DFT results

r²SCAN predicts that Ta2Al3Sn [Fmmm] (remark: doubtful: the cell and its end members may not have kept one structure) has a ΔH_mix relative to TaSn2 (I4/mcm) and TaAl2 (I4/mcm) of -25.31 meV per atom.